DFT results

Within OFR2, LaRuIrP2 (I-4m2) is found to have a density of states within about 0.4 eV of the Fermi level of 0.472 states/eV per atom.
Within LDA, a thin film exposing the (110) face of Hf2Au3 (approximately 7 Å thick) is found to have a density of states within about 0.2 eV of the Fermi level of 0.881 states/eV per atom.